Compound; Space group; Case; Theory; Remark; Result
orthorhombic Ga5As4Sb; Imm2; -; r2SCAN meta-GGA; -; volume 23.9 Å³/atom
CsScGeBr6; P312; +3% shear strain between [11-20] and [0001]; GGA-PBEsol; without LO-TO splitting; highest zone-center phonon frequency 254 cm-1
monoclinic BiGaO3; Cm; -; r2SCAN meta-GGA; -; volume 13.1 Å³/atom
trigonal VPt2S3Se3; P3m1; -; TASK; -; net magnetic moment 0.12 μB/atom